Simulation summary

monoclinic AlGaTlF7 (No. 12) | HSE | computed band gap 5.67 eV